According to DFT (r2SCAN), In3GaAl6As6Sb4 [C2] (-1% uniaxial strain along [100]) has an electron effective mass m* of 0.09 m_e.
At the r2SCAN-L level, Na2AlBSe4 [I-4, #82] shows an atomic volume of 22.8 Å3/atom.
At the r2SCAN+D3(BJ) level, C18H16O4S2 [P21/c, #14] (at 4 GPa) shows a theoretical min. direct gap of 2.743 eV.
At the HSE06+D3 level, C5H4N2O3Se2 [P-1, #2] shows an a of 5.971 Å, a lattice constant b of 7.557 Å, a c-axis lattice parameter of 9.463 Å, a theoretical density of 2.556 g/cm3, an average nearest-neighbor distance of 1.247 Å and a shortest C–neighbor distance in the first coordination shell of 1.211 Å.
At the hybrid DFT (HSE06) level, Ti2FePt9 [P4/mmm, #123] (remark: not the ground state) shows an atomic volume of 14.8 Å3/atom.
According to SevenNet-l3i5 (machine-learned potential), Ti8MnWCo2 [C2/m, #12] has an atomic volume of 14.8 Å3/atom.
According to hybrid DFT (HSE06), MgCoAl4O8 [F-43m] has an electron effective mass m* of 3.51 m_e.
At the r2SCAN+rVV10 level, PbSbF5 [Cc, #9] shows a harmonic mean of the directional hole effective masses of 3.699 m_e.
According to HSE06+D3, C6H4BrNO2 [P1, #1] (at 2 GPa) has a theoretical min. direct gap of 4.224 eV.
According to SOGGA, MgTa5O12 [C2] has a density of states N(E) averaged over approximately E_F ± 0.4 eV of 0.176 states/eV per atom.
At the DFT (r2SCAN) level, Ge3Si4C3 [R3m] shows an atomic volume of 15.0 Å3/atom.
At the hybrid DFT (HSE06) level, Al8P5As3 [Amm2] (Amm2 order with 54% unlike pairs) shows a theoretical density of 2.889 g/cm3, an average nearest-neighbor distance of 2.391 Å, an a of 3.927 Å, a lattice constant b of 7.855 Å and a c-axis lattice parameter of 22.19 Å.
At the hybrid DFT (HSE06) level, BaSrAu2S2F2 [P4mm, #99] shows a theoretical min. direct gap of 1.395 eV.
At the hybrid DFT (HSE06) level, Gd4SnPTe2 [Imma, #74] (C2/m order with 62% unlike pairs) shows a spin polarisation near the Fermi level of 21.66 % and a maximum local spin moment of 7.095 μB.
At the DFT (PBEsol) level, Mg3Y3Hg3TlIn2 [Imm2, #44] shows a density of states N(E) averaged over approximately E_F ± 0.4 eV of 0.328 states/eV per atom.
According to DFT (PBEsol), Cd2SnPbPAs3 [P1] (+3% biaxial strain in the (001) plane, other dimensions held) has an average nearest-neighbor distance of 2.631 Å, a shortest Sn–neighbor distance in the first coordination shell of 2.577 Å and a d_max from Sn to its first coordination shell of 2.672 Å.
According to DFT (r2SCAN), RbFeCl3 [Pm-3m] (-1.5% uniaxial strain along [001]) has a net magnetization of 0.00 μB/atom.
According to LAK, BaSrScBiO6 [R3, #146] has an atomic volume of 14.7 Å3/atom.
At the PET-OMAD-S (machine-learned potential) level, CdZn5S5Se [P3m1, #156] shows an elastic constant C44 of 24.13 GPa, a Poisson's ratio (Voigt–Reuss–Hill average) of 0.319, an isotropic aggregate V_P of 4.887 km s⁻¹, a polycrystalline shear wave velocity of 2.520 km s⁻¹ and a θ_D from the mean sound velocity of 306.4 K.
According to WC, Fe3Pt2 [I4/mmm, #139] has a density of states N(E) averaged over approximately E_F ± 0.2 eV of 0.921 states/eV per atom, a spin polarisation near the Fermi level of -13.94 % and a maximum local spin moment of 2.752 μB.
According to PET-OMat-S (machine-learned potential), D022-MgAl3 has a G_H of 30.32 GPa, a polycrystalline Young's modulus (Hill) of 78.17 GPa, an elastic constant C11 of 97.28 GPa, an elastic constant C12 of 42.87 GPa, an elastic constant C13 of 43.65 GPa and an elastic constant C33 of 101.5 GPa.
According to r2SCAN+D3(BJ), ordered Mo0.25W0.75Te2 [Cc, #9] has a theoretical density of 8.867 g/cm3, an average nearest-neighbor distance of 2.739 Å, an a of 6.999 Å, a lattice constant b of 12.56 Å, a c-axis lattice parameter of 14.64 Å and a lattice parameter β (conventional cell) of 103.8 deg.
At the GFN1-xTB (tight binding) level, CuIr7 [Fm-3m] (-3% biaxial strain in the (001) plane) shows a ΔE vs. the undeformed cell of 23.56 meV per atom and a mean in-plane stress σ_∥ (positive = tensile) of -9.360 GPa.
According to WC, cubic Laves phase UAl2 (+2.4% uniaxial strain along [001], other dimensions held) has a net magnetization of 0.81 μB/atom.